{"formula": "Co₆Pd", "sg": "C2/m", "case": "(100) facet, 4.2 Å slab", "xc": "PBE", "work function [eV]": 4.64}
{"formula": "CuCrSe2", "sg": "R3m", "case": "(11-20) surface, 5.5 Å film", "xc": "PBEsol", "work function [eV]": 4.96}
{"formula": "Pt2GeSi", "sg": "P21/m", "case": "(010) surface, 7.4 Å film", "xc": "RPBE", "work function [eV]": 4.46}
{"formula": "Hf₃Sb", "sg": "P6₃/mmc", "case": "(0001) facet, 7.7 Å slab", "xc": "PBE", "work function [eV]": 4.03}
{"formula": "Ti₂CuAl", "sg": "Pmmm", "case": "(110) facet, 4.6 Å slab", "xc": "WC", "work function [eV]": 4.58}
{"formula": "Ni", "case": "(11-20) film, about 8 Å thick, with Pd for the outermost Ni", "xc": "PBE", "work function [eV]": 4.84}
{"formula": "Re2B", "sg": "I4/mcm", "case": "(101) surface, 8.7 Å film", "xc": "LDA", "work function [eV]": 4.95}
{"formula": "MoP", "sg": "P-6m2", "case": "(11-20) surface, 4.8 Å film", "xc": "optB88-vdW", "work function [eV]": 4.95}
{"formula": "C49 titanium disilicide", "sg": "Cmcm", "case": "(001) facet, 7.2 Å slab", "xc": "LDA", "work function [eV]": 4.66, "measured": "TiSi2 (Fddd): work function 4 eV"}
{"formula": "La₃ScGe₃", "sg": "P-6m2", "case": "(11-20) facet, 7.0 Å slab", "xc": "PBE", "work function [eV]": 3.44}
{"formula": "hafnium(IV) telluride", "sg": "P-3m1", "case": "two-dimensional (2D) nanosheet, thickness of 3 layers", "xc": "LDA", "work function [eV]": 5.04}
{"formula": "WReS₄", "sg": "Cm", "case": "two-dimensional (2D) nanosheet, 1 ML", "xc": "LDA", "work function [eV]": 4.61}